First-principles data

crystal & case & theory & on-site force constant of Ni (softest direction) [eV/Å²] & on-site force constant of Ni (intermediate direction) [eV/Å²] & on-site force constant of Ni (stiffest direction) [eV/Å²] \\
\hline
bixbyite In2O3 & Ni at an interstitial site (Ni_i), charge state +4 & r2SCAN meta-GGA & 30.1 & 32.9 & 32.9 \\